With r2SCAN meta-GGA, we obtain for Mn replacing Al at the coincidence interface between RuAl(110) and Ti(0001) (one impurity atom per 1.26 nm², near-coincidence match of 10:18 surface cells, in-plane rotation 5.3°, misfit accommodated by straining the titanium -2.2% and -4.2%) (remark: not checked against measurements; an idealized interface, with no sites tried inside the Ti; a lower structure may exist; a lower, rearranged form isn't counted) a ΔE_seg for the lowest-energy segregation site, bulk RuAl substitutional reference (negative = attractive) of -0.02 eV.

With DFT (PBEsol), we obtain for the band of the symmetric N-C stretch of CH2 bonded to C and N (mixed with the Si-N stretch of N bonded to two C and Si; C-C stretch of CH3 bonded to C; one mode per cell) at the reacting site after the step O-H* + SiMe3(NEt2) → O-SiMe2(NEt2)* + CH4 on hydroxylated (101) face of α-cristobalite SiO2 with 4.9 OH nm⁻² present as single silanols (in-plane cell area of 1.6 nm²) (remark: such values missed their lab check in r2SCAN+rVV10; the product may have lower forms) an ω_harm of 873 cm-1.

Calculations on the second transition state in the aqueous cleavage of the Si-O bond of Si(OH)3-OB(OH)2 (a cluster model of borosilicate glass) by H3PO4 with H3O⁺ (3 further explicit waters, etchant at 1 mol/L, its parts already together, associative path; at this point: H transfer) with B3LYP-D4/C-PCM yield a Si–O distance to the leaving group of 1.836 Å and an imaginary-mode frequency νi (magnitude) of 440 cm-1.

With LDA on PBEsol geometries, we obtain for randomly placed Hf atoms on Sc sites in Al3Sc (space group Pm-3m) (2.9 per 100 lattice sites, or 12% of the Sc sites) an electronic density of states at the Fermi energy, N(EF) of 0.33 states/(eV atom).

Calculations on an O atom (bonded to 2 In and 1 Ga at 1.88 to 2.32 Å) in amorphous indium-gallium oxide (1:1 In:Ga) (melt-quench model no. 7, without defects) with LAK on r2SCAN geometries (remark: such values missed their lab check; a learned potential made the glass) yield a ¹⁷O quadrupole coupling constant (C_Q) of 6.89 MHz.

Calculations on Mg on Si's site next to Si on C's site in 4H-SiC (space group P63mc) (4H polytype, charge -1, spin 1/2, on the quasi-cubic site of C and the quasi-cubic site of Si, about C3v symmetry, nucleus: Si with 3 Si at 2.17 Å and 1 Mg at 2.40 Å, part of the defect and with the most spin) with HSE06 hybrid DFT (remark: the isotropic part lacks core polarization) yield a Si-29 contact hyperfine constant of -292 MHz and a b(²⁹Si) (A∥ = a + 2b) of -62.5 MHz.

Calculations on the reaction of H3PO4 with Ga(OH)2(H2O)–PH2 (model compound for GaP) that cleaves the Ga–P linkage in aqueous solution (+1 explicit H₂O, etchant 1 mol/L, metal coordinates the incoming group first) with LC-ωPBE-D3(BJ)/SMD//B3LYP-D4 (remark: this method missed its lab check; the change with temperature is unreliable; the metal has fewer neighbors than in many solids, so may react far more easily than its film; the metal may hold too few waters; ωB97M-V's barriers on metals are below measured ones) yield a base-10 logarithm of the per-bond Eyring rate in s⁻¹ at 80 °C and an etchant concentration of 1 mol L⁻¹ of 6.0 and a base-10 logarithm of the per-bond Eyring rate in s⁻¹ at 160 °C and an etchant concentration of 1 mol L⁻¹ of 7.4.

With r2SCAN molecular dynamics, we obtain for one impact of a neutral 50 eV Xe atom on fluorinated monoclinic HfO2(-111), with 18.3 F per nm² (incident along the normal, on a line that passes 1.14 Å from F 1.0 Å above the top and 1.30 Å from Hf 0.5 Å below the top, slab at 0 K, depths below the host's highest atom, negative above it) (remark: one trajectory, not a mean) a total kinetic energy of the slab atoms after 1.3 fs of 0.00 eV, a total kinetic energy of the slab atoms after 8.9 fs of 0.00 eV, a total kinetic energy of the slab atoms after 16.5 fs of 0.03 eV, a total kinetic energy of the slab atoms after 24.3 fs of 0.89 eV, a total kinetic energy of the slab atoms after 32.6 fs of 5.13 eV and a total kinetic energy of the slab atoms after 41.6 fs of 5.78 eV.